Computed values

| Formula | System | Functional | Remark | Intrinsic coercive field from the path's steepest slope (forward) [MV/cm] | Intrinsic coercive field from the path's steepest slope (backward) [MV/cm] |
|---|---|---|---|---|---|
| wurtzite AlN with Zn on 8.33% of the cation sites and Hf on 8.33% of the cation sites | (0001) film at +2% biaxial strain, one quasi-random Al40Zn4Hf4N48 cell, uniform polarization reversal through the layered hexagonal structure | r²SCAN | the same calculation in r2SCAN+rVV10 missed its lab check; real films switch at far lower fields | 23.5 | 23.7 |